## orthorhombic ordered Mg0.5Hg0.5Te (#31)
r2SCAN+rVV10 shifted to the HSE06 gap results
calculated onset above band gap: 0.11 eV
onset of direct absorption at 10 per μm: 2.14 eV
direct absorption at 589 nm: 8.4 per μm
efficiency of an ideal solar cell 0.5 μm thick by direct absorption: 29.9 %